Computed values

- InGa4Sb3Te3 (space group Pmm2): PET-OMat-S (machine-learned potential) v_t (polycrystal) 1.707 km/s, Debye temperature Θ_D from the average sound velocity 175.6 K
- Sc5YN6 (space group P2/m): r2SCAN meta-GGA v_t (polycrystal) 5.836 km/s, Debye temperature Θ_D from the average sound velocity 836.9 K
- SrCa3TeS3 (space group Amm2): PET-MAD-S 1.6 (machine-learned potential) v_t (polycrystal) 3.176 km/s, Debye temperature Θ_D from the average sound velocity 351.0 K
- TiGeO4 (space group I-4m2): DFT (PBEsol) v_t (polycrystal) 3.885 km/s, Debye temperature Θ_D from the average sound velocity 582.8 K
- Cd3Sn (space group Pm-3m): r2SCAN meta-GGA v_t (polycrystal) 0.776 km/s, Debye temperature Θ_D from the average sound velocity 92.06 K
- Si2Ge3C (space group Cm): DFT (PBEsol) v_t (polycrystal) 3.824 km/s, Debye temperature Θ_D from the average sound velocity 487.4 K
- Cr2Sn3Ge (space group Amm2): HSE06 hybrid DFT v_t (polycrystal) 2.988 km/s, Debye temperature Θ_D from the average sound velocity 382.9 K
- TaNb3Co4Si4 (space group P-43m): SevenNet-0 (machine-learned potential) v_t (polycrystal) 2.351 km/s, Debye temperature Θ_D from the average sound velocity 321.7 K
- Y2Se2Te (space group Immm): DFT-LDA v_t (polycrystal) 2.248 km/s, Debye temperature Θ_D from the average sound velocity 240.4 K
- CsInF2Cl2 (space group P4/mmm): DFT (PBEsol) v_t (polycrystal) 2.259 km/s, Debye temperature Θ_D from the average sound velocity 256.2 K
- Ag4SiGeSe5S (space group Cm): SevenNet-l3i5 (machine-learned potential) v_t (polycrystal) 1.338 km/s, Debye temperature Θ_D from the average sound velocity 153.2 K
- La2NbAsO8 (space group I-4m2): DFT (PBEsol) v_t (polycrystal) 2.595 km/s, Debye temperature Θ_D from the average sound velocity 348.8 K
- Mo3Ag (space group P2/m): DFT (PBEsol) v_t (polycrystal) 2.326 km/s, Debye temperature Θ_D from the average sound velocity 312.4 K
- Zr6AlGa2C3 (space group C2/m): PET-OMAD-S (machine-learned potential) v_t (polycrystal) 3.470 km/s, Debye temperature Θ_D from the average sound velocity 448.8 K
- K2SeSO8 (space group P1): PBE0 (remark: doubtful: it relaxed to a cell whose proportions differ from the given one's by over 8%) v_t (polycrystal) 1.868 km/s, Debye temperature Θ_D from the average sound velocity 239.5 K
- MgCd2ZnS3O (space group Pm): MACE-MPA-0 (machine-learned potential) v_t (polycrystal) 2.178 km/s, Debye temperature Θ_D from the average sound velocity 263.9 K
- Ge3SSeTe (space group Cm): DFT (PBEsol) v_t (polycrystal) 2.381 km/s, Debye temperature Θ_D from the average sound velocity 277.8 K
- SrCaMgS3 (space group C2/c): DFT (PBEsol) v_t (polycrystal) 3.500 km/s, Debye temperature Θ_D from the average sound velocity 411.4 K
- BaCaPdO4 (space group P2/m): DFT (PBEsol) v_t (polycrystal) 2.963 km/s, Debye temperature Θ_D from the average sound velocity 388.1 K
- In4GaP5 (space group I-4): DFT (PBEsol) v_t (polycrystal) 2.752 km/s, Debye temperature Θ_D from the average sound velocity 315.5 K
- SrLi (space group P4/mmm): DFT (PBEsol) v_t (polycrystal) 1.883 km/s, Debye temperature Θ_D from the average sound velocity 187.3 K
- CuAl3Ga2O8 (space group Imm2): MACE-MPA-0 (machine-learned potential) v_t (polycrystal) 4.099 km/s, Debye temperature Θ_D from the average sound velocity 633.1 K
- Ta2MoWN4 (space group Amm2): PET-OMat-S (machine-learned potential) v_t (polycrystal) 3.687 km/s, Debye temperature Θ_D from the average sound velocity 556.0 K
- Cu2Ag2In (space group Cm): PET-OMAD-S (machine-learned potential) (remark: doubtful: it relaxed to a cell whose proportions differ from the given one's by over 8%) v_t (polycrystal) 1.415 km/s, Debye temperature Θ_D from the average sound velocity 192.2 K